DFT results

compound  symmetry  theory  largest lasting moment of a d shell in the paramagnet [μB]  largest instantaneous moment of a d shell [μB]  mass enhancement of the quasiparticles
ThCr2Si2-type BaRh<sub>2</sub>As<sub>2</sub>  I4/mmm  PBEsol+DMFT  0.081  1.212  1.076